Formula	Symmetry	Theory	Remark	net magnetic moment μ [μB/atom]
Bi<sub>4</sub>As<sub>2</sub>S<sub>3</sub>	C2/m	r²SCAN+rVV10	-	0.00
Mg<sub>13</sub>In<sub>3</sub>	Amm2	r²SCAN	-	0.00
Mg<sub>2</sub>Si<sub>5</sub>N<sub>8</sub>	Cc	HSE	-	0.00
1T-MoS<sub>2</sub>	-	r²SCAN+rVV10	-	0.00
MgZn<sub>2</sub>O<sub>3</sub>	Cmc2<sub>1</sub>	HSEsol	-	0.00
Cd<sub>15</sub>MnSi<sub>16</sub>N<sub>32</sub>	P1	r²SCAN	the magnetic order is undecided	0.08
ScFe<sub>4</sub>Al<sub>8</sub>	I4/mmm	r²SCAN	-	0.51
Ta<sub>4</sub>W	I4/m	r²SCAN	-	0.00